DFT results

[RPBE//r2SCAN+rVV10] 5-coordinated surface site of FeF3 (01-12), reaction Fe* + F* + CH4(g) → Fe(CH3)* + HF(g) at a top Fe atom (originally bonded to 5 F), surface unit cell of 1.33 nm² (remark: not checked against measurements; its electronic state is in doubt): reaction energy of the ligand's uptake = 1.38 eV
[RPBE//r2SCAN+rVV10] fluorine-terminated m-HfO2(-111) with a F surface density of 18.3 nm⁻², reaction Hf(HCOO)2* + F* + HCOOH(g) → Hf(HCOO)3* + HF(g) at a top Hf atom (originally bonded to 6 F; already out on the surface, 6.3 Å from its lattice site), after surface restructuring, in a cell of 1.31 nm² (remark: not checked against measurements; includes a rearrangement of the surface; the surface has many rebuilt forms, and lower ones may exist; the surface is metastable, as it has a lower form): reaction energy of the ligand's uptake = 0.64 eV
[r2SCAN+rVV10] 5-coordinated surface site of GaF3 (01-12), reaction Ga(CF3COO)* + F* + CF3COOH(g) → Ga(CF3COO)2* + HF(g) at a top Ga atom (originally bonded to 5 F), surface unit cell of 2.01 nm² (remark: not checked against measurements; a state may be metastable): reaction energy of the ligand's uptake = -0.20 eV
[ωB97M-V//r2SCAN+rVV10] bare amorphous Al2O3, reaction AlCl3* + CO(g) → AlCl3(CO)* at a top Al atom (originally bonded to 3 O), 1.11 nm² cell (remark: not checked against measurements; a state may be metastable; one patch of a glass that a learned potential made): reaction energy of the ligand's uptake = -0.08 eV
[RPBE//r2SCAN+rVV10] chlorine-terminated m-HfO2(-111) with a Cl surface density of 9.2 nm⁻², reaction Hf* + Cl* + CH3COOH(g) → Hf(CH3COO)* + HCl(g) at a top Hf atom (originally bonded to 4 O and 3 Cl), surface unit cell of 1.31 nm² (remark: not checked against measurements; includes the strain of a crowded layer; may include a rearrangement of the surface): reaction energy of the ligand's uptake = -2.14 eV
[HSE06-D3(BJ)//r2SCAN+rVV10] bare rutile SnO2(110), reaction Sn* + CH3SH(g) → Sn(SCH3)* + H* (on O) at a top Sn atom (originally bonded to 5 O), 1.29 nm² cell (remark: not checked against measurements; sensitive to the slab's thickness): reaction energy of the ligand's uptake = -2.42 eV
[HSE06-D3(BJ)//r2SCAN+rVV10] α-AlF3(01-12) plus one AlF3 unit, reaction Al(tfac)* + F* + Htfac(g) → Al(tfac)2* + HF(g) (tfac = trifluoroacetylacetonate) at the added Al atom (originally bonded to 5 F), surface unit cell of 1.92 nm² (remark: not checked against measurements; a state may be metastable): reaction energy of the ligand's uptake = -0.85 eV
[HSE06-D3(BJ)//r2SCAN+rVV10] β-ZrF4(100) with one added ZrF4 unit, reaction Zr(CH3COO)* + F* + CH3COOH(g) → Zr(CH3COO)2* + HF(g) at the added Zr atom (originally bonded to 6 F), surface unit cell of 1.54 nm² (remark: not checked against measurements): reaction energy of the ligand's uptake = -0.35 eV